Within r2SCAN+rVV10, a surface Ga atom (bonded to 3 O, and to O of the adsorbate; level with the adsorbate-free surface's top heavy atom) beside reacted AlMe2(OiPr) (split into C4H10AlO (on Ga and O) and CH3 (on Ga)) on bare β-Ga2O3(010) (coverage 0.73 per nm²) (remark: the surface is metastable, as it has a lower form; other products may be lower) is found to have a minimum bond distance r_min(Ga–O) of 1.84 Å, a longest Ga-O bond distance of 1.87 Å and a r(Ga_surf–O_ads) of 1.87 Å.